| Formula | Space group | Theory | Remark | Density of states N(E) averaged over approximately EF ± 0.4 eV [states/eV per atom] |
|---|---|---|---|---|
| tetragonal Rh2PdZn9 | P4/mmm, No. 123 | hybrid DFT (HSE06) | - | 0.313 |
| Ge2Sb3O10 | C2/m | DFT (PBEsol) | doubtful: the average over energy may be far from the value at the Fermi level itself, and can even change the other way | 0.195 |